DFT results

At the r2SCAN+rVV10 level, the 2×1-reconstructed Si0.5Ge0.5(100) surface, one H per dimer atom, after 1.6 H per square nanometre are replaced by I (in-plane supercell area: 1.23 nm2) (remark: one random arrangement of the alloy; this method missed its lab check on level shifts) shows a vacuum-referenced VBM of the slab's upper half of -5.55 eV and a lowest empty level of the top half of the slab, measured from vacuum of -4.12 eV.
At the r2SCAN ΔSCF on r2SCAN+rVV10 geometries level, a surface O atom (bonded to H and 2 Zn; accepting an H bond from O; 0.2 Å above the adsorbate-free surface's top heavy atom) beside reacted H2S (split into SH (on Zn) and H (on O)) on ZnO(0001) (wurtzite, hydroxylated, 5.6 bridging OH/nm²) (adsorbed at a surface density of 0.92 × 10¹⁴ per cm²) (remark: its lab check passed, but had no case like this; the slab has an unscreened polarization field; other products may be lower) shows a screening component of the substrate-referenced oxygen 1s binding-energy shift of 1.08 eV.
At the ωB97M-V/SMD//B3LYP-D4 level, [SiH2(BH3)(SiH2OH)]⁻ + CH3C(O)OOH → [SiH2(BH3)(OSiH2OH)]⁻ + CH3COOH (in water) (undissociated species, c = 1 mol/L, pure H2O as implicit solvent only) (remark: checked against only a few measurements) shows a reaction Gibbs energy ΔrG at 25 °C of -537.1 kJ mol⁻¹ and an electronic reaction energy ΔE of -549.9 kJ mol⁻¹.
According to r2SCAN-D4//ωB97X-D3(BJ), the vapor-phase conversion of TaBr5 and SiH3 into TaBr4 and SiH3Br by an abstraction mechanism (remark: the same calculation in ωB97M-V missed its lab check on transition metals' reaction enthalpies; strong spin-orbit coupling is left out) has a heat of reaction ΔH at 298 K of -93.7 kJ mol⁻¹.
According to scalar-relativistic MP2, an isolated pair of neutral V and Pt atoms (lowest electronic state found, head-on collision, by centre-of-mass energy) (remark: not checked against measurements) has a r_min(E = 300 eV) of 0.854 Å, a r_min(E = 1000 eV) of 0.639 Å and a r_min(E = 3000 eV) of 0.4587 Å.
At the RPBE//r2SCAN+rVV10 level, the reaction MoO2Br2 → MoO2Br* + Br* on bare Co(0001) surface (0.84 nm² periodic slab model) (remark: r2SCAN+rVV10 missed its lab check on barriers; the adsorbed molecule has a nearly broken bond) shows a barrier height measured from the adsorbed state of -0.07 eV.
According to scalar-relativistic LDA, an isolated system of one neutral krypton atom and one neutral mercury atom (lowest potential curve found, separated-atom asymptote set to zero) (remark: not checked against measurements) has a V(r = 1.4 Å) of 46.75 eV, a V(r = 1.5 Å) of 31.85 eV, a V(r = 1.6 Å) of 21.87 eV, a V(r = 1.8 Å) of 10.56 eV, a V(r = 2 Å) of 5.222 eV and a V(r = 2.2 Å) of 2.601 eV.
According to PBE0-D3(BJ), the gas-phase reaction Ti(NMe2)3(NEt2) → TiH(NMe2)3 + EtN=CHMe (remark: not checked against measurements) has a ΔH^‡(298 K), single step of 186.3 kJ mol⁻¹ and an activation entropy ΔS‡ at T = 298 K and p = 1 bar for a single step of -19 J/(mol K).
At the HSE06 on r2SCAN geometries level, a Ga atom (bonded to 4 O; 3.66 Å from the defect) at interstitial H (charge +1; as a hydroxyl; nearest metals Zn at 2.6 Å, In at 2.6 Å, In at 2.7 Å, Ga at 3.4 Å and Ga at 3.4 Å) in non-crystalline InGaZnO4 formed by cooling at 270 kelvin per picosecond (remark: such values missed their lab check; a learned potential made the glass) shows a C_Q(⁷¹Ga) of 18.9 MHz.
According to RPBE-D3//r2SCAN+rVV10, SiH2(NEt2)2 adsorbed on dried amorphous SiO2, with strained, exposed Si and 1.4 free OH per nm² (adsorbed without dissociation, 0.69/nm²) (remark: the same calculation in r2SCAN+rVV10 missed its lab check; one small patch, and a learned potential made the glass; the surface is metastable, as it has a lower form; at best metastable, as a reacted form is lower in r2SCAN+rVV10) has a binding energy to the surface (negative if bound) of -1.63 eV.
At the r2SCAN level, Y-doped polar orthorhombic (Pca2_1) Hf0.5Zr0.5O2 with Y on 6.25% of cation sites, compensating vacancies on 1.56% and uncompensated vacancies on 1.56% of the O sites (zero stress, single Hf15Zr15Y2O62 SQS, single domain, axis 1 ∥ long axis, axis 3 ∥ P (fluorite reference)) (remark: not checked against measurements) shows a piezoelectric constant e33 of -1.39 C/m², a piezoelectric constant e31 of -1.52 C/m², a piezoelectric constant e32 of -1.54 C/m², a piezoelectric constant e15 of -0.26 C/m² and a piezoelectric constant e24 of 0.58 C/m².
At the RPBE//rev-vdW-DF2 level, the dissociation of adsorbed CCO into adsorbed C2 and O on Ir(211) (remark: not checked against measurements) shows a ΔE of reaction with adsorbates at infinite separation of -0.20 eV.
At the B2GP-PLYP-D3(BJ)//ωB97X-D3(BJ) level, the gas-phase dissociative electron attachment e⁻ + MnBr(CO)4 → MnBr(CO)3⁻ + CO (remark: not checked against measurements; the double hybrid and the other functionals disagree; spin-contaminated) shows a thermochemical reaction threshold ΔE(0 K) of -0.18 eV.
According to r2SCAN+rVV10 with HSE06 band edges, Mo on B's site in h-BN (P63/mmc) (remark: less sure for a partly filled d or f shell; the host's gap may be too narrow) has a transition level ε(+1/0) measured from the VBM of 2.91 eV, a transition level ε(+1/0) measured down from the CBM of 2.61 eV, a transition level ε(0/-1) measured from the VBM of 3.90 eV and a transition level ε(0/-1) measured down from the CBM of 1.61 eV.
According to r2SCAN, an O atom (bonded to 1 In, 1 Ga and 2 Zn at 1.96 to 2.28 Å) in amorphous In-Ga-Zn-O (In:Ga:Zn = 1:3:2) (defect-free quenched configuration #1) (remark: such values missed their lab check; a learned potential made the glass; the sign means little, as η is near 1) has an oxygen-17 quadrupolar coupling C_Q of 2.15 MHz and a ηQ of 0.97.
At the scalar-relativistic ωB97M-V level, an isolated system of one neutral zinc atom and one neutral ruthenium atom (lowest potential curve found, separated-atom asymptote set to zero) (remark: not checked against measurements) shows a V(r = 0.7 Å) of 590.3 eV, a V(r = 0.8 Å) of 347.5 eV, a V(r = 0.9 Å) of 214.0 eV, a V(r = 1 Å) of 134.4 eV, a V(r = 1.1 Å) of 84.93 eV and a V(r = 1.2 Å) of 54.01 eV.